Q: What does PET-OMat-S (machine-learned potential) give for CuIrRhW (I4̄m2) (remark: without LO-TO splitting)?
A: The top zone-centre optical mode is 216 cm-1.